{"compound": "MgSeO3 (magnesium selenite)", "space_group": "Pnma", "system": "(100)-oriented surface, film thickness 8.8 Å", "method": "DFT (r2SCAN)", "CBM depth below vacuum [eV]": 3.13}
{"compound": "MgPdGa", "space_group": "Pnma", "method": "DFT (PBEsol)", "mean atomic volume [A^3/atom]": 16.2}
{"compound": "SbY2", "space_group": "P4/nmm", "system": "(100)-oriented surface, film thickness 11.0 Å", "method": "HISS+SOC", "DOS near EF (about ±0.2 eV) [states/eV per atom]": 0.801}
{"compound": "CHf2InZr", "space_group": "P4/mmm", "system": "neutral H interstitial (H_{i}), supercell of 30 atoms", "method": "r2SCAN+rVV10", "DOS near EF (about ±0.4 eV) [states/eV per atom]": 0.458}
{"compound": "AgAuK2S2", "space_group": "C2/m", "system": "(100)-oriented surface, film thickness 12.1 Å", "method": "hybrid DFT (HSE06)", "CBM depth below vacuum [eV]": 1.66}
{"compound": "BiC2GaSc4", "space_group": "P-6m2", "system": "(11-20)-oriented surface, film thickness 5.0 Å", "method": "DFT-LDA", "WF [eV]": 3.79}
{"compound": "Mg2Cd2HgS5", "space_group": "P1", "system": "Cu substituting for Mg (site 2 of 2), 1 in 6", "method": "DFT-LDA", "remark": "doubtful", "total magnetic moment per cell [μ_B]": 0.140, "largest on-site spin moment [μ_B]": 0.045}
{"compound": "Cd5Mg2Te7", "space_group": "R3m", "system": "Sb on the Te site (SbTe) (site 6 of 7), 1 of 21 replaced", "method": "HLE17", "remark": "doubtful: the moment doesn't fit the electron count, so bands are partly filled on this k-mesh", "total magnetic moment per cell [μ_B]": 0.556, "largest on-site spin moment [μ_B]": 0.134}
{"compound": "As2MgNi4", "space_group": "P42/mnm", "method": "DFT (r2SCAN)", "mean atomic volume [A^3/atom]": 13.3}
{"compound": "Cu8Sn", "space_group": "I4/mmm", "system": "(100)-oriented surface, film thickness 7.8 Å", "method": "DFT (r2SCAN)", "mean nearest-neighbour (NN) spacing [Å]": 2.446, "film thickness measured between the outermost atomic centers [Å]": 6.250, "shortest interatomic distance [Å]": 2.364}
{"compound": "Sc4AsSbBi2", "space_group": "P2/m", "method": "DFT (r2SCAN)", "a [Å]": 7.151, "lattice parameter b [Å]": 4.111, "unit-cell edge length c [Å]": 7.194}
{"compound": "Ag7Cu", "space_group": "Cmmm", "system": "(100)-oriented surface, film thickness 19.4 Å", "method": "hybrid DFT (HSE06)", "DOS near EF (about ±0.2 eV) [states/eV per atom]": 0.235}
{"compound": "FeRhPdZn", "space_group": "F-43m", "system": "Al substituting for Fe, 1 in 8", "method": "DFT (PBEsol)", "a [Å]": 5.972, "doped-site bond distance d_avg, averaged over the 8 nearest neighbours [Å]": 2.572, "change in average atomic volume [%]": 0.080}
{"compound": "CoMo3Ni2Si3", "space_group": "Imm2", "system": "(010)-oriented surface, film thickness 4.0 Å", "method": "hybrid DFT (HSE06)", "calculated E_gap [eV]": 0.00}
{"compound": "Zr3MoZn2", "space_group": "Cmmm", "method": "hybrid DFT (HSE06)", "S-wave velocity of the polycrystalline material [km/s]": 2.471, "elastic Debye temperature θD [K]": 311.3}
{"compound": "Mo3Pt2Cu3", "space_group": "P-4m2", "system": "neutral Mo-on-Cu antisite (next to 4 Cu, 4 Mo and 4 Pt), 32-atom cell, from the pure elements", "method": "hybrid DFT (HSE06)", "remark": "doubtful: it includes the strain energy of another functional's geometry", "E_f [eV]": -0.16}
{"compound": "CuY3", "space_group": "P4/mmm", "system": "(110)-oriented surface, film thickness 12.2 Å", "method": "SOGGA", "DOS near EF (about ±0.2 eV) [states/eV per atom]": 1.597}
{"compound": "Au8Pd", "space_group": "I4/mmm", "system": "(110)-oriented surface, film thickness 12.2 Å", "method": "WC", "remark": "doubtful: it includes the strain energy of another functional's geometry", "surface energy γ [J/m^2]": 1.43}
{"compound": "Ru6GaGe", "space_group": "P-6m2", "method": "LAK", "formation energy [eV/atom]": 0.07}
{"compound": "akimotoite (magnesium metasilicate)", "space_group": "R-3", "system": "Ca on the Mg site (CaMg), 1 of 8 replaced", "method": "PET-OMat-S (machine-learned potential)", "energy of substitution [eV]": 0.22}
{"compound": "BaMg5Pt2", "space_group": "Immm", "system": "(010)-oriented surface, film thickness 4.1 Å", "method": "HSE12s", "remark": "doubtful", "DOS near EF (about ±0.2 eV) [states/eV per atom]": 0.495}
{"compound": "Rh3ScY2", "system": "(010) surface slab, approx. thickness: 14 Å, orientation: {110} (parent cubic basis), substitution: Pt for outermost Rh", "method": "DFT (r2SCAN)", "WF [eV]": 3.33}
{"compound": "anatase titanium dioxide", "space_group": "I41/amd", "system": "(110)-oriented surface, film thickness 6.7 Å", "method": "DFT (r2SCAN)", "ionisation energy [eV]": 6.81, "measured": "TiO2 (anatase, I41/amd): ionisation energy = 7.3 eV (valence band maximum relative to vacuum)"}
{"compound": "CoCu2Ni", "space_group": "P-6m2", "system": "(11-20)-oriented surface, film thickness 6.2 Å", "method": "HISS", "remark": "doubtful: it includes the strain energy of another functional's geometry", "surface energy γ [J/m^2]": 0.92}
{"compound": "Ru5Sc6Sn", "space_group": "Immm", "method": "DFT (PBEsol)", "frequency of the lowest Γ-point optical mode (negative values denote imaginary frequencies) [cm-1]": 92.76}
{"compound": "Ti3Ga2O", "space_group": "P4132", "method": "DFT (PBEsol)", "DOS near EF (about ±0.4 eV) [states/eV per atom]": 0.478}
{"compound": "ordered Sr0.5Ca0.5ZnO2", "space_group": "Pmn21", "method": "vdW-DF-cx", "remark": "doubtful: it includes the strain energy of another functional's geometry", "energy of mixing ΔE_mix (reference states: SrZnO2 and CaZnO2, both in space group Pnma) [meV/atom]": 14.93}
{"compound": "Al2CaPt7Sr2", "space_group": "R-3m", "system": "Cd on the Al site (CdAl), 25% Cd-doped", "method": "r2SCAN+SOC", "DOS near EF (about ±0.4 eV) [states/eV per atom]": 0.430}
{"compound": "wolframite-type MgWO4", "space_group": "P2/c", "method": "LAK", "remark": "doubtful: it includes the strain energy of another functional's geometry", "formation energy [eV/atom]": -2.73, "measured": "formation enthalpy = -1515.9 kJ/mol, or -2.6185 eV/atom (298.15 K, emf)"}
{"compound": "MgPt2SnSr", "space_group": "I-4m2", "system": "(100)-oriented surface, film thickness 8.7 Å", "method": "r2SCAN+D3(BJ)+SOC", "WF [eV]": 3.62}
{"compound": "AgOSeY", "space_group": "R-3m", "method": "hybrid DFT (HSE06)", "formation energy [eV/atom]": -2.05}
{"compound": "ordered Si0.5Ge0.5", "space_group": "Pmma", "system": "(001)-oriented surface, H-terminated 16.6 Å slab", "method": "DFT-LDA", "calculated E_gap [eV]": 0.69, "measured": "Si0.5Ge0.5 (alloy, amorphous): optical gap = 1.45 eV (film, hydrogenated a-Si,Ge:H, about 50 at.% Ge, glow discharge, Tauc plot)"}